DFT results

Al4NiAgRu2 (space group P4mm)
functional: r2SCAN
density of states N(E) averaged over approximately E_F ± 0.2 eV: 0.439 states/eV per atom
Hill shear modulus: 85.94 GPa
VRH Young's modulus: 219.0 GPa
C11: 284.1 GPa
C12: 107.0 GPa
C13: 121.4 GPa

Co2Fe3 (space group C2/c)
functional: PBEsol
density of states N(E) averaged over approximately E_F ± 0.2 eV: 1.538 states/eV per atom
Hill shear modulus: 166.1 GPa
VRH Young's modulus: 423.2 GPa
polycrystalline Poisson's ratio ν (Hill average): 0.274
polycrystalline longitudinal elastic wave velocity v_l: 7.440 km s⁻¹
S-wave velocity of the polycrystalline material: 4.152 km s⁻¹

Zn4As (space group Pm-3m)
functional: vdW-DF-cx
density of states N(E) averaged over approximately E_F ± 0.2 eV: 0.363 states/eV per atom

MgAu5Zn2 (space group I4/mmm), on the lattice of MgAu5Ag2
functional: vdW-DF3-opt2
density of states N(E) averaged over approximately E_F ± 0.2 eV: 0.299 states/eV per atom